First-principles data

formula; space group; functional; remark; result
monoclinic ScIn(NH₂)S₂Cl; P2₁/m; HSE06+D3; -; ΔEf -1.1 eV per atom
orthorhombic LiFeGeO₄; Pnma; r²SCAN+U; -; "density ρ 4.50 g/cm3; energy relative to competing phases 17 meV atom⁻¹"
tetragonal RhIrP (111) surface; P4₂/mmc; r2SCAN meta-GGA; -; electron work function 4.8 eV
triclinic CsCdZn₃Ga₃Al₂Te₃Se₉; P1; derived from HSE06, and from the study of doping limits (r²SCAN+rVV10, against HSE06's band edges); -; Fermi energy range ΔEF between the two doping limits 0.52 eV
Cs3Ta2As4O12I; R-3; HSE06 hybrid DFT; -; "calculated smallest valence-to-conduction band separation at the same k-point 4.64 eV; calculated energy gap including spin-orbit interaction 4.33 eV"
monoclinic Bi₇SbO₁₂; Pm; r2SCAN meta-GGA; -; total magnetic moment per atom 0.0 μB per atom
monoclinic Cd₂ZnTe₃; Cc; derived from a search for surface states (r²SCAN+rVV10); may differ on a face or cut of like energy; surface band gap as a percentage of the bulk gap at the semi-local level 100 %
tetragonal Y₂Mg₃Ge₃O₁₂; I4₁/acd; r2SCAN meta-GGA; -; "density ρ 4.83 g/cm3; energy relative to competing phases 7 meV atom⁻¹; atomisation energy per atom 5.72 eV per atom"
monoclinic Ta₂VO₃(AsO₄)₃; P2/c; r²SCAN+D4; -; ΔEf -2.1 eV per atom
NaScTe2; R-3m; r²SCAN+rVV10; -; mean atomic volume 28 Å3/atom
trigonal Y₃Cu₂Ga (0001) surface; P3̄m1; RPBE; -; "H adsorption energy (RPBE) -0.32 eV; CH₃ adsorption energy using the revised PBE functional of Hammer, Hansen and Nørskov 0.46 eV; relative adsorption energy Ead(H) − Ead(CH₃) at the RPBE level -0.78 eV"
tetragonal Pa₄ZrN₅; I4/m; DFT (PBEsol); -; "density ρ 12.74 g/cm3; energy relative to competing phases 11 meV atom⁻¹; N(EF) 0.56 per eV per atom"
orthorhombic La₃Pd₂Ga; Cmcm; r2SCAN meta-GGA; -; "shear modulus G 20 GPa; modulus of elasticity in tension 55 GPa"
Sc2Ga4O9; C2/m; HSE06 hybrid DFT; -; ΔEf -2.6 eV per atom
trigonal Na₂BaO₂; P3̄m1; HSE06 hybrid DFT; -; "calculated smallest valence-to-conduction band separation at the same k-point 4.39 eV; calculated energy gap including spin-orbit interaction 4.21 eV"
Dy2Mo3O12; P-421m; r2SCAN meta-GGA; -; "density ρ 4.68 g/cm3; energy relative to competing phases 10 meV atom⁻¹"